Simulation summary

With RPBE, we obtain for Al₂BiSb (I4̄2d) a RPBE adsorption energy of N of 0.70 eV.

With RPBE, we obtain for a (001) slab of Rh₃PdBe₃ (I4mm) a RPBE adsorption energy of N of -0.58 eV, a RPBE adsorption energy of O of 0.51 eV and a difference in energy of adsorption (N minus O) at the GGA-RPBE level of -1.09 eV.

Calculations on a (001) slab of Ba₂Zn (I4/mmm) with RPBE yield a RPBE adsorption energy of N of -0.10 eV.

Calculations on a (001) slab of CaCe₃Co₄Si₄ (P4mm) with RPBE yield a RPBE adsorption energy of N of -1.17 eV.

With RPBE, we obtain for a (010) slab of Nd₂Ni₂In (Cmmm) a RPBE adsorption energy of N of -0.64 eV.

Calculations on the (101) surface of Fe3Al2 (Pmmm) (slab: large) with RPBE yield a RPBE adsorption energy of N of -0.81 eV, a RPBE adsorption energy of O of -0.47 eV and a difference in energy of adsorption (N minus O) at the GGA-RPBE level of -0.34 eV.

With RPBE, we obtain for a (001) slab of Nd₇Ni₆In₂Sn (Amm2) a RPBE adsorption energy of N of -0.98 eV.

With RPBE, we obtain for a (0001) slab of VAl₁₂ (P6₃/m) a RPBE adsorption energy of N of -1.06 eV.

With RPBE, we obtain for a (100) slab of Ca₆Lu₄CoNi₁₅GaSi₃ (P1̄) a RPBE adsorption energy of N of -0.89 eV.

With RPBE, we obtain for the (0001) surface of PrOs2 (P63/mmc) a RPBE adsorption energy of N of -1.07 eV.

Calculations on a (100) slab of CaTbTl₂ (P4/mmm) with RPBE yield a RPBE adsorption energy of N of -1.10 eV.

Calculations on the (111) surface of ThOs2B2 (Fddd) with RPBE yield a RPBE adsorption energy of N of -1.01 eV.

Calculations on a (103) slab of ThNi₂Ge₂ (I4/mmm) with RPBE yield a RPBE adsorption energy of N of -0.52 eV.

With RPBE, we obtain for a (001) slab of CaY₆ThC₁₀ (Pm) a RPBE adsorption energy of N of -1.06 eV.

With RPBE, we obtain for a (021) slab of ThSiO (Cmcm) a RPBE adsorption energy of N of -0.83 eV.

Calculations on a (0001) slab of LiCa₂Os₃ (P6₃/mmc) (slab: large) with RPBE (remark: relaxed again to a volume 9% larger than its try's) yield a RPBE adsorption energy of N of -0.14 eV.

Calculations on a (010) slab of Y₄GaTe₃ (Cmcm) with RPBE yield a RPBE adsorption energy of N of 0.76 eV.

With RPBE, we obtain for a (100) slab of Be₂Al₃As₃Te₂ (Imm2) a RPBE adsorption energy of N of 0.46 eV.

Calculations on a (101) slab of Ba₄GeO₃ (P2₁/m) with RPBE yield a RPBE adsorption energy of N of 0.27 eV.

With RPBE, we obtain for a (001) slab of YThSi₂ (C2/c) a RPBE adsorption energy of N of -1.05 eV.

Calculations on a (010) slab of La₇In₃O₂ (Cmmm) with RPBE yield a RPBE adsorption energy of N of -0.63 eV.

Calculations on the (110) surface of Li4CaZn (Cmmm) with RPBE yield a RPBE adsorption energy of N of -1.19 eV.

Calculations on a (101̄2) slab of Sc₂HfN₃ (P3̄m1) with RPBE yield a RPBE adsorption energy of N of 0.94 eV.

Calculations on a (010) slab of Mn₂Fe₇Si₃ (P1̄) with RPBE yield a RPBE adsorption energy of N of -0.90 eV.